First-principles data

We ran r2SCAN on HfZrIr2Co2In2 (No. 115) and found that its single-crystal elastic constant C13 is 142.9 GPa, its single-crystal elastic constant C33 is 241.3 GPa, its single-crystal elastic constant C44 is 100.6 GPa, its highest spin moment of any atom is 1.397 μ_B, its VRH Poisson's ratio is 0.312 and its polycrystalline longitudinal elastic wave velocity vl is 4.680 km s⁻¹.

We ran MEAM (force field) on Fe7Co3 (No. 156) and found that its V/N is 11.6 A^3/atom.